First-principles data

crystal & symmetry & case & theory & remark & result & measured \\
\hline
stannite-type Cu₂ZnSnS₄ & - & +2.25% strain along [100], no Poisson relaxation & r²SCAN & - & strain energy 3.199 meV/atom; uniaxial tensile stress (negative in compression) 2.254 GPa & - \\
monoclinic NbZn & P2₁/m & - & HSE06 & doubtful & average v_F 3.732 10⁵ m/s & - \\
hexagonal TaAu₂ & P6₃/mmc & - & HSE06 & - & c33 323.0 GPa; c44 36.29 GPa; Poisson's ratio from the Hill-averaged bulk and shear moduli 0.384; isotropic aggregate V_P 3.852 km s⁻¹; aggregate shear-wave velocity V_S 1.670 km s⁻¹; Debye temperature (elastic) 216.2 K & - \\
HfAl2Mn3 & P4/mmm & - & PET-OMat-S (machine-learned potential) & doubtful: it relaxed to a cell whose proportions differ from the given one's by over 8% & wavenumber of the lowest-lying optical phonon at the Brillouin zone centre (negative if imaginary) 112.5 1/cm & - \\
rhombohedral CaMgTe₂ & R-3m & (0001) plane strained biaxially by -1.2% & ωB97X & - & theoretical lowest direct bandgap 7.566 eV & - \\
tetragonal ZrCdGa₂ & P4/mmm & - & BEEF-vdW & doubtful & average v_F 7.255 10⁵ m/s & - \\
orthorhombic Ba₂MgP₂ & Cmc2₁ & - & r²SCAN+D4 & - & low-frequency dielectric constant 15.8 & - \\
Ca2Bi2O7 & C2/m & on the lattice of Ca2V2O7 & r²SCAN+D3(BJ) & without LO-TO splitting & top zone-centre optical mode 767 1/cm & - \\
monoclinic Ba₃SrAsSe₂I & Pm & - & WC & doubtful: it includes the strain energy of another functional's geometry & mixing energy relative to Ba₄AsSe₂I and Sr₄AsSe₂I in the P2/m structure 10.67 meV/atom & - \\
LuTaP2 & P63/mmc & - & SevenNet-0 (machine-learned potential) & - & wavenumber of the lowest-lying optical phonon at the Brillouin zone centre (negative if imaginary) 41.87 1/cm & - \\
cubic PtSi₂ & Fm-3m & - & MACE-MPA-0 (machine-learned potential) & without LO-TO splitting & top zone-centre optical mode 241 1/cm & - \\
Sr2Nb2O7 & C2/m & - & SCAN+rVV10 & - & theoretical bandgap energy 4.46 eV & Sr2Nb2O7 (layered perovskite, Cmc21): band gap 3.9 eV \\